Simulation summary

LAK on r²SCAN geometries run on a-InGaZnO4 (low density, 5.24 g/cc), Zn atom (neighbours O at 1.88 and 1.95 Å; H at 1.75 Å; nearest metal Ga at 2.83 Å; 1.74 Å from the defect) at an O vacancy holding one H (charge 0; as H on metal; the missing O was bonded to 2 In, 1 Ga and 1 Zn; nearest metals Zn at 1.7 Å, Ga at 1.9 Å, In at 2.3 Å, In at 2.6 Å and In at 3.9 Å) (remark: a learned potential made the glass; this form is never the stable one in HSE06) finished: site-projected s spin magnetisation (PAW sphere) = 0.023 electrons, p-projected spin density integrated over the atomic PAW sphere = 0.039 electrons, nd↑ − nd↓ in the atom's PAW sphere = 0.011 electrons
r²SCAN+rVV10 run on near-interface V_Mo in a-HfO2/1L MoS2, monolayer MoS2 side of interface 1, 3.0 Å in, site with 6 S neighbours (remark: one site in one model; includes a wider rearrangement of the stack; the carrier is trapped on other atoms nearby; not converged with the cell's size; the same calculation in HSE06 missed its lab check) finished: E(+4/+3) − Ev, 1L-MoS2 = 0.16 eV, E(+3/+2) − Ev, 1L-MoS2 = 0.62 eV, E(+2/+1) − Ev, 1L-MoS2 = 0.72 eV, E(+1/0) − Ev, 1L-MoS2 = 1.17 eV, E(0/-2) − Ev, 1L-MoS2 = 1.21 eV
ωB97X-D3(BJ) run on reactant-side complex in the gas-phase protolytic ligand exchange RuCl4 + CH3CH(CH3)OH → Ru(CH3CH(CH3)O)Cl3 + HCl, spin-zero state finished: Hirshfeld partial charge summed over the first reactant's atoms = -0.17 e
HSE06 ΔSCF on r²SCAN+rVV10 geometries run on clean (001) face of HfO2 in the monoclinic phase, Ru atom (bonded to 4 O, and to O of the surface) of intact adsorbed RuO4, surface coverage 0.95 nm⁻² (remark: its lab check passed, but had no case like this; the surface is metastable, as it has a lower form; its calibration, in a metal, may not carry over; a bond of the surface opens; less sure, as electrons probably drifted into a level that the hole pulls down; functionals disagree widely; less sure for a transition metal in a compound) finished: Ru 3d5/2 binding energy (referenced to the vacuum level of the adsorbate-free surface, calibrated to one measured line) = 292.07 eV
LAK on r²SCAN geometries run on a-InGaZnO (In:Ga:Zn = 1:1:4), O atom (bonded to 2 In, 1 Ga and 1 Zn; 2.92 Å from the defect) at an O vacancy holding one H (charge +1; as H on metal; the missing O was bonded to 2 In and 2 Zn; nearest metals In at 1.9 Å, Zn at 2.0 Å, Zn at 2.2 Å, In at 3.0 Å and Ga at 3.0 Å) (remark: such values missed their lab check; a learned potential made the glass) finished: nuclear quadrupole coupling constant C_Q of ¹⁷O = -1.74 MHz
r²SCAN+rVV10 run on chlorinated rutile TiO2(110), with 2.6 terminal Cl and 2.6 bridging Cl per nm², O atom (bonded to Ru; one of 2 alike) of intact adsorbed RuO4, surface coverage 0.87 nm⁻² finished: O–Ru bond length = 1.67 Å, perpendicular height above the outermost heavy atom of the adsorbate-free substrate = 1.6 Å
r²SCAN with half a core hole run on amorphous In-Ga-Zn oxide (In:Ga:Zn = 2:1:1), O atom (neighbours Ga at 1.80 Å (which has 4 O), In at 2.05 Å (6 O), In at 2.16 Å (6 O); 2.2 Å from the defect) at an O vacancy (charge +2; the missing O was bonded to 1 In and 2 Ga; nearest metals Ga at 2.3 Å, In at 2.5 Å, Ga at 2.6 Å, In at 3.1 Å and In at 3.6 Å) (remark: such values missed their lab check; a learned potential made the glass) finished: ΔE_onset (O K-edge XAS, relative to the same atom without the defect) = 0.19 eV, O K-edge absorption centroid shift relative to the same atom without the defect = 0.23 eV
harmonic transition-state theory on optB88-vdW//rev-vdW-DF2 run on reaction HCOOH* → HCOO* + H* on Mo(110) with 1.1 toluene per nm² preadsorbed, in-plane cell area 1.75 nm² (remark: the same calculation in rev-vdW-DF2 missed its lab check on clean surfaces' barriers; any barrier to entering the layer is left out) finished: log10 of the unblocked reaction probability per gas-surface encounter at 300 °C (no blocking by the layer) = 0.0
r2SCAN meta-GGA run on amorphous In-Zn-O with In:Zn = 1:1, Zn atom (bonded to 4 O; 3.83 Å from the defect) at interstitial H (charge -1; as H on metal; nearest metals In at 1.8 Å, In at 1.9 Å, Zn at 2.9 Å, Zn at 3.0 Å and Zn at 3.2 Å) (remark: such values missed their lab check; a learned potential made the glass; usually not the lowest form at this charge) finished: C_Q(⁶⁷Zn) = 26.7 MHz, EFG asymmetry parameter η = 0.42
r2SCAN meta-GGA run on amorphous In-Ga-O with In:Ga = 1:1, O atom (bonded to 2 In and 1 Ga at 1.81 to 2.10 Å), defect-free, melt-quenched sample 7 (remark: such values missed their lab check; a learned potential made the glass) finished: nuclear quadrupole coupling constant C_Q of ¹⁷O = 4.94 MHz, EFG asymmetry parameter η = 0.51
PBEsol + non-self-consistent spin-orbit coupling on rescaled r²SCAN geometries run on niobium phosphide in I4_1md, #109, isolated 1.75 nm thick (112) slab, asymmetric slab of 16 atomic layers, Nb-terminated top surface (remark: functionals differ widely on its moments) finished: density of states at the Fermi level = 0.279 states/(eV atom)
HSE06 hybrid DFT run on alpha-aluminium oxide in R-3c, #167, Y–C defect pair (YAl–CO), charge +1, spin 1/2, about C1 symmetry, nucleus: Al with 6 O at 1.84 to 1.97 Å, 2.88 Å from the atom with the most spin (remark: a lower, rearranged state exists; the isotropic part lacks core polarization) finished: principal ²⁷Al hyperfine coupling of smallest magnitude = 16.8 MHz, intermediate-magnitude principal value of the ²⁷Al hyperfine tensor = 17.5 MHz, largest-magnitude principal value of the ²⁷Al hyperfine tensor = 22.5 MHz
DFT (PBEsol) run on β-Si3N4(0001) with 6.0 NH2/nm² and 6.0 NH/nm², band of the scissor of NH2 bonded to Si (2 modes per cell) at the reacting site after the step N-H* + RuCp2 → N-Ru(C5H5)* + CpH, in-plane cell area of 1.5 nm² (remark: not checked against measurements; the product may have lower forms) finished: out-of-plane IR intensity per cell = 8.9 km/mol
DFT (PBEsol) run on single Co atom adsorbed on a pseudomorphic Rh bilayer on Ru(0001) (remark: the added element's arrangement is assumed) finished: shortest distance to an Rh atom at the transition state of the lowest-barrier hop = 2.26 Å, hTS of the easiest hop (zero at the clean surface's outermost atom) = 1.69 Å, Bader charge at the saddle point of the lowest-barrier hop = 0.32 e, adatom local spin magnetic moment, magnitude, by Hirshfeld analysis at the saddle of the minimum-barrier hop = 2.15 μB
binary-encounter-Bethe (BEB) theory on G0W0 levels//ωB97X-D3(BJ) run on gaseous GeMe2(OMe)2, name: dimethoxydimethylgermane (remark: not checked against measurements) finished: electron-impact total ionization cross section (TICS) at 100 eV = 18.9 Å², electron-impact total ionization cross section (TICS) at 200 eV = 15.1 Å², electron-impact total ionization cross section (TICS) at 500 eV = 8.94 Å², electron-impact total ionization cross section (TICS) at 1000 eV = 5.43 Å²
binary-encounter-Bethe (BEB) theory on G0W0 levels//ωB97X-D3(BJ) run on gaseous CHClBr, name: bromochloromethyl radical (remark: not checked against measurements) finished: electron ionization (EI) cross-section peak energy = 66 eV
HSE06 hybrid DFT run on C on Si's site near the interface of nitrided SiO2 on the polar faces of 4H-SiC, 0.9 Å into the amorphous SiO2 from interface 2, the C face, (000-1), of 4H-SiC against nitrided SiO2, at a site bonded to 1 C + 3 O (remark: one site in one model; one charge is only metastable; includes a wider rearrangement of the stack; its depth differs with its charge; this method missed its lab check; includes rebonding) finished: optical transition level for charge -1 → 0 above EV of 4H-SiC = 1.60 eV, reorganisation energy released in charge state 0 after vertical charge transition from -1 = 2.90 eV, ΔQ (0/-1) = 15.4 amu^½ Å
r²SCAN with half a core hole run on amorphous In-Ga-Zn oxide (In:Ga:Zn = 3:1:2), O atom (neighbours Ga at 1.93 Å (which has 4 O), Zn at 1.98 Å (4 O), In at 2.27 Å (5 O), In at 2.31 Å (6 O); 2.77 Å from the defect) at an O vacancy (charge +2; the missing O was bonded to 2 In, 1 Ga and 1 Zn; nearest metals In at 1.9 Å, Ga at 2.0 Å, In at 2.6 Å, In at 2.9 Å and Zn at 3.2 Å) (remark: such values missed their lab check; a learned potential made the glass; includes a lasting rearrangement of the glass) finished: ΔE_onset (O K-edge XAS, relative to the same atom without the defect) = 0.04 eV, O K-edge absorption centroid shift relative to the same atom without the defect = -0.09 eV
HSE06 (relaxed in HSE06) run on amorphous indium gallium zinc oxide (In:Ga:Zn = 10:1:1 in atomic ratio) with interstitial oxygen, site whose q = 0 optimized structure is a peroxide, cation distances 2.12 Å (In) and 2.15 Å (Ga) for one O, 2.17 and 2.18 Å (both In) for the other (remark: a learned potential made the glass; not checked against measurements, and a related check on crystals missed; one site in one model; includes a lasting rearrangement of the glass; a lower form of another sort isn't counted) finished: (2-/-) defect level below the bottom of the conduction band = 1.08 eV, (2-/-) defect level above the top of the valence band = 1.04 eV
HSE06 ΔSCF run on SiO2/GaN stack with interfaces on the polar GaN faces, Ga atom (bonded to 2 N at 1.89 to 1.95 Å and 2 O at 1.96 to 2.00 Å; 2.0 Å from the defect's centre; 0.8 Å into the GaN from the interface at the Ga face (0001) of GaN) at an N vacancy (charge +1; 1.3 Å into the GaN from the interface at the Ga face (0001) of GaN) in a stack (remark: atoms' shifts narrowly missed their lab check; one small model of the interface; atoms move off their sites) finished: Ga 2p binding energy shift referenced to the average in the interior of defect-free GaN = 1.51 eV
r²SCAN+rVV10//rev-vdW-DF2 run on the reaction Cu(hfac)(cod)* → Cu(hfac)* + cod* on Al-terminated θ-CuAl2(001) precovered with 21.9 Cu per nm², 1.83 nm² cell, cod: 1,5-cyclooctadiene, hfac: hexafluoroacetylacetonate (remark: the same calculation in rev-vdW-DF2 missed its lab check on clean surfaces' barriers; the barrier may be far too high, as the path may not begin at the reactant's lowest pose; counts from the reactant's rearranged layer; the top may be too high, as its layer is in a higher form than the reactant's; the layer is metastable; only an estimate, as no saddle converged) finished: energy of the activated complex relative to the reactant in the gas phase = -2.49 eV
r²SCAN+rVV10 run on lithium- and tantalum-codoped wurtzite GaN, with 12.5% and 12.5% of cation sites occupied, respectively, cell and ions relaxed to zero stress, single Ga36Li6Ta6N48 SQS cell finished: average bond length lav of Li = 2.019 Å
DFT (PBEsol) run on (101) surface of α-cristobalite SiO2 with 4.9 Q³ silanols/nm², band of the Mo-N stretch of NH bonded to Mo and N (one mode per cell) at the reacting site after the step O-MoCl4* + N2H4 → O-MoCl3(NHNH2)* + HCl (earlier: MoCl5 binds at O-H and loses Cl as HCl), in-plane cell area of 1.6 nm² (remark: such values missed their lab check in r2SCAN+rVV10; the product may have lower forms) finished: vibrational frequency in the harmonic approximation = 574 cm-1
LAK on r²SCAN geometries run on amorphous In-Zn-O with In:Zn = 1:5, O atom (bonded to 1 In and 3 Zn; 2.96 Å from the defect) at an O vacancy holding one H (charge +1; as H on metal; the missing O was bonded to 4 Zn; nearest metals Zn at 1.9 Å, Zn at 2.0 Å, Zn at 2.0 Å, Zn at 2.6 Å and In at 3.0 Å) (remark: such values missed their lab check; a learned potential made the glass) finished: nuclear quadrupole coupling constant C_Q of ¹⁷O = 2.24 MHz
PBEsol on HSE06 geometries run on wurtzite AlN in P63mc, Zr on Al's site, charge 0, spin 1/2, about Cs symmetry, nucleus: N with 3 Al at 1.85 to 1.87 Å and 1 Zr at 2.13 Å, 2.13 Å from the atom with the most spin finished: isotropic hyperfine parameter A_iso of ¹⁴N = -0.32 MHz, nitrogen-14 anisotropic hyperfine parameter (A∥ − a)/2 = 2.03 MHz, local spin population from Voronoi analysis = 0.055 electrons
r²SCAN+rVV10 run on hydroxylated monoclinic ZrO2(-111), with 2.3 terminal OH, 2.3 bridging OH and 2.3 H2O per nm², reaction O-H* + TiCl4 → O-TiCl3* + HCl (first ligand exchange), 1.33 nm² cell (remark: other bonds change too) finished: ZPVE correction to ΔE‡ referenced to the adsorbed reactants = -0.05 eV, zero-point correction to ETS − E(separated reactants) = -0.01 eV, ZPE contribution to ΔE_rxn (separated products relative to separated reactants) = -0.11 eV
RPBE//r²SCAN+rVV10 run on alpha-AlF3 (01-12), 6-fold coordinated site, reaction Al* + F* + SiH4(g) → AlH* + SiH3F(g) at a top Al atom (originally bonded to 6 F), surface area of 1.92 nm² per cell (remark: not checked against measurements) finished: reaction energy of the ligand's uptake = 0.69 eV
r2SCAN meta-GGA run on amorphous In-Ga-Zn oxide (In:Ga:Zn = 2:3:1), O atom (bonded to 2 Ga and 1 Zn; 2.94 Å from the defect) at an O vacancy holding one H (charge -1; as H on metal; the missing O was bonded to 3 In and 1 Ga; nearest metals Ga at 2.0 Å, In at 2.3 Å, In at 2.3 Å, In at 2.4 Å and Ga at 2.8 Å) (remark: not checked against measurements; a learned potential made the glass; it may ionize in a larger cell; metals trap two of the electrons, and in HSE06 such forms are almost never as stable as charge +1; includes a lasting rearrangement of the glass; without the cell's charged background, about 0.2 eV higher per unit of positive charge; with the core hole its sign may differ) finished: O 1s BE shift (initial state only) vs. mean O BE of the defect-free film = -0.23 eV, initial-state O 1s core-level binding energy shift relative to the same atom in the defect-free structure = -0.05 eV
PW6B95-D3(BJ)//ωB97X-D3(BJ) run on entrance-channel complex of the gas-phase WBr5 + Al(C2H5)3 → W(C2H5)Br4 + Al(C2H5)2Br exchange reaction, spin multiplicity 2 (remark: not checked against measurements; strong spin-orbit coupling is left out) finished: H − H(separated reactants) at 298 K = -49.1 kJ mol⁻¹
r²SCAN+rVV10 on rev-vdW-DF2 geometries run on diamond(111), with one H on each top C atom, ordered monolayer of the alkyne C10H18 (C-H* + R-C≡CH → C-CH=CHR*, R = octyl) (remark: not checked against measurements; a small difference, which magnifies errors) finished: reaction energy ΔEr per molecule inserted into the monolayer (from 3.65 to 4.56 molecules/nm², negative if downhill) = -2.0 eV, reaction energy ΔEr per molecule inserted into the monolayer (from 4.56 to 5.21 molecules/nm², negative if downhill) = -1.8 eV
BEEF-vdW on rev-vdW-DF2 geometries run on pristine Rh(111), ordered monolayer of the phosphonic acid C10H6F17O3P (R-PO(OH)2 → RPO3H* + ½ H2, R = 1H,1H,2H,2H-perfluorodecyl), Γ = 2.3 molecules nm⁻², 1/cell (remark: this kind of calculation missed its lab check; such changes were mostly too negative) finished: work function shift relative to the uncoated surface = -0.37 eV
RPBE//r²SCAN+rVV10 run on YF3(010), reaction YBr3* → Y vacancy + YBr3(g) at a top Y atom (originally bonded to 8 F), 1.66 nm² cell (remark: not checked against measurements) finished: energy cost of releasing the etch product from the surface into the gas phase = 2.57 eV